LaPdAuGe2 (space group P4/nmm) by r2SCAN => mean interband ε2 from 800 to 2500 nm 25
Hf$_2$ZrNi$_9$ (space group P4/mmm, tetragonal) by r2SCAN => mean interband ε2 from 800 to 2500 nm 18
Pd$_6$AuIn$_2$ (space group C2/m, monoclinic) by r2SCAN => mean interband ε2 from 800 to 2500 nm 26
Fe$_5$Pt (space group Cmmm, orthorhombic) by r2SCAN => mean interband ε2 from 800 to 2500 nm 31
9R Na by r2SCAN => mean interband ε2 from 800 to 2500 nm 0.17
Ca$_6$SbO$_8$ (space group Fm-3m, cubic) by r2SCAN => mean interband ε2 from 800 to 2500 nm 0.00
YAg$_2$Zn$_9$ (space group R-3m, rhombohedral) by r2SCAN => mean interband ε2 from 800 to 2500 nm 47
CaPd$_3$P (space group P4/nmm, tetragonal) by r2SCAN => mean interband ε2 from 800 to 2500 nm 26
Sr2Ca6Ir (space group Fm-3m) by r2SCAN => mean interband ε2 from 800 to 2500 nm 26
Sc$_2$TaNbGe$_2$ (space group P-4m2, tetragonal) by r2SCAN => mean interband ε2 from 800 to 2500 nm 22
SrMg$_2$Au$_4$Al (space group R-3m, rhombohedral) by r2SCAN => mean interband ε2 from 800 to 2500 nm 40
BaGe (space group I4$_1$/amd, tetragonal) by r2SCAN => mean interband ε2 from 800 to 2500 nm 10